reactant complex of the gas-phase reaction MoO2Br2 + cyclo[NHSiH2NHSiH2] → MoO2(cyclo[NSiH2NHSiH2])Br + HBr, singlet; second reactant: a molecular model of a silazane ring of two Si; surface modeled: silicon nitride
functional: ωB97X-D3(BJ)
Mo-Br distance (bond that the reaction breaks): 2.52 Å
Mo-Br Mayer bond order (bond that the reaction breaks): 0.89
H-N distance (bond that the reaction breaks): 1.01 Å
H-N Mayer bond order (bond that the reaction breaks): 0.91
Mo-N distance (bond that the reaction forms): 2.23 Å
Mo-N Mayer bond order (bond that the reaction forms): 0.46

TS of the silylation MoO2Br2(g) + SiHCl3(g) → MoO2(SiCl3)Br(g) + HBr(g), singlet reaction channel
functional: ωB97X-D3(BJ)
Mo-Br distance (breaking bond): 2.74 Å
Mo-Br Mayer bond order (breaking bond): 0.53
H-Si distance (breaking bond): 2.01 Å
H-Si Mayer bond order (breaking bond): 0.12
Mo-Si distance (forming bond): 2.66 Å
Mo-Si Mayer bond order (forming bond): 0.71